First-principles data

Formula, Symmetry, Case, experiment, Method, Remark, Result
monoclinic cadmium tin zinc oxide (Cd₂Sn₃ZnO₆), #8, "neutral Fᵢ, 24-site supercell, all Δμ = 0 relative to the elemental phases", -, LDA, -, formation energy -3.52 eV
trigonal iridium germanide (IrGe₄), #152, "Re(Ir), 1 in every 6 substituted", -, PBEsol, -, substitution energy 1.66 eV
WO₂Cl₂, -, "S(Cl) in a sheet, doped with 12.5% sulfur", -, HISS, doubtful, CBM depth below vacuum 6.51 eV
PtSbAs, P21/c, -, -, HISS, -, calculated bandgap energy 0.00 eV
trigonal lanthanum lutetium scandium oxide (La₂LuScO₆), #156, "(11-20) surface plane, t_film = 3.7 Å", -, sX-LDA, -, calculated bandgap energy 3.78 eV
RhAg8, I4/mmm, "(001) surface, 8.1 Å film", -, HSE06, -, work function 4.28 eV
monoclinic lanthanum gallium silicide (La₃GaSi), #11, "(010) surface plane, t_film = 9.7 Å", -, r2SCAN, -, work function 3.17 eV
Y4Se3S, Pm-3m, "neutral S-on-Se antisite, 32-atom cell, from the pure elements", -, vdW-DF-cx, doubtful: it includes the strain energy of another functional's geometry, formation energy -0.84 eV
cubic strontium titanium gallium oxide (Sr₂TiGaO₆), #225, "neutral Va(O), supercell size: 30 atoms", -, r2SCAN, "doubtful: the average over energy may be far from the value at the Fermi level itself, and can even change the other way", "near-Fermi-level density of states (DOS, window half-width ≈ 0.4 eV) 0.404 states/eV per atom"
2H-NbS₂, #194, "F(S), 1 in every 16 substituted", -, r2SCAN+rVV10, -, length of lattice vector a 3.317 Å; unit-cell parameter c 12.05 Å; mean dopant-site bond length (CN = 3) 2.301 Å; ΔV/V (per-atom volumes) -1.206 %
AgAuCl4, C2/c, "sheet, 2 layers", -, HSE06+D3, -, CBM depth below vacuum 5.59 eV
W4Mo4SeSTe14, P1, -, -, LDA, doubtful: it includes the strain energy of another functional's geometry, enthalpy of mixing ΔH_mix from the Cm end members W₂Mo₂SeTe₇ and W₂Mo₂STe₇ -0.372 meV/atom
Hf5MnSb2, C2/c, "neutral Hf vacancy (15-fold site), 32-atom cell", -, r2SCAN, doubtful, net magnetic moment of the simulation cell (spin only) 6.063 μ_B
triclinic strontium calcium copper fluoride (SrCa₂CuF₈), #2, "neutral Hᵢ, 36-site supercell, all Δμ = 0 relative to the elemental phases", -, r2SCAN+D3(BJ)-ATM, -, formation energy 0.16 eV
orthorhombic SiO₂, #72, -, "SiO2 (quartz, P3121): band gap = 9.0 eV (approximate)", PBEsol, -, calculated maximum gap around the Fermi energy 5.561 eV; calculated ε(lowest unoccupied) − ε(highest occupied) 5.561 eV
hexagonal niobium telluride (NbTe₂), #194, -, -, rev-vdW-DF2, doubtful: it includes the strain energy of another functional's geometry, E_form -0.44 eV per atom
tetragonal Ta₂Ru₃IrAl₂ intermetallic, #99, "(110) surface plane, t_film = 10.8 Å", -, r2SCAN, -, "near-Fermi-level density of states (DOS, window half-width ≈ 0.2 eV) 0.318 states/eV per atom"
tetragonal nickel gallium arsenide (Ni₇GaAs₂), #139, -, -, LDA, -, "near-Fermi-level density of states (DOS, window half-width ≈ 0.2 eV) 0.490 states/eV per atom"
cubic tin sulfide (SnS₂), #227, -, SnS2 (P-3m1): formation enthalpy = -167.4 kJ/mol (298 K), PBEsol, -, E_form -0.43 eV per atom
rhombohedral Fe₅Al₂ intermetallic, #166, -, -, PBEsol, -, B_0 180 GPa
tetragonal Ti₅Cu₂Ni intermetallic, #139, -, -, PBEsol, -, E_form -0.07 eV per atom
tetragonal Ca₂CdAg intermetallic, #123, -, -, HISS, -, volume 27.9 Å³/atom
monoclinic ordered In₀.₄Al₀.₆P, #5, "Ge(In), 1 in every 6 substituted", -, optB88-vdW, doubtful: it includes the strain energy of another functional's geometry, substitution energy 1.28 eV
MnCoPtGa, F-43m, "(110) surface, 8.4 Å film", -, rev-vdW-DF2, -, "near-Fermi-level density of states (DOS, window half-width ≈ 0.2 eV) 0.624 states/eV per atom; spin polarization around the Fermi energy -8.37 %; maximum local spin moment 3.634 μ_B"
ordered In₀.₅Ga₀.₅Se₀.₇₅Te₀.₂₅, -, two-dimensional (2D) nanosheet, -, vdW-DF2, doubtful, CBM depth below vacuum 4.91 eV
Au₂Al intermetallic, -, "(110)-oriented film, thickness t ≈ 8 Å", -, HSEsol, doubtful, work function 4.73 eV
Sc2HfZr4Ti, P4/mmm, "neutral O interstitial, 32-atom cell", -, TASK, -, "near-Fermi-level density of states (DOS, window half-width ≈ 0.4 eV) 1.149 states/eV per atom"
monoclinic Li₄Ge₂S₅O, #8, -, -, r2SCAN, -, mean O–neighbor distance (4 nearest neighbors) 2.061 Å; mean S–neighbor distance (4 nearest neighbors) 2.340 Å
cubic francium vanadium bromide (Fr₂VBr₆), #225, "Ga(V), 1 in every 4 substituted", -, r2SCAN, "doubtful: the cells may be in different spin or electronic states, so their differences needn't come from the stated change", "near-Fermi-level density of states (DOS, window half-width ≈ 0.4 eV) 0.593 states/eV per atom; spin polarization around the Fermi energy 27.75 %"
Y3CuZn2, P4/mmm, -, -, PBEsol, -, single-crystal elastic constant C33 101.9 GPa; single-crystal elastic constant C44 40.54 GPa; VRH Poisson's ratio 0.287; polycrystalline longitudinal sound velocity 4.393 km s⁻¹; transverse elastic wave velocity in the polycrystal 2.400 km s⁻¹; elastic Debye temperature θ_D 287.9 K
tetragonal Ta₂MnFe intermetallic, #123, "(110) surface plane, t_film = 4.3 Å", -, HSE06, -, "near-Fermi-level density of states (DOS, window half-width ≈ 0.2 eV) 0.549 states/eV per atom; spin polarization around the Fermi energy -21.90 %; maximum local spin moment 3.440 μ_B"
orthorhombic Hf₂ZrIrAu₂Al₃, #38, "Nb(Zr), 1 in every 4 substituted", -, r2SCAN+D3(BJ)-ATM, -, substitution energy 1.23 eV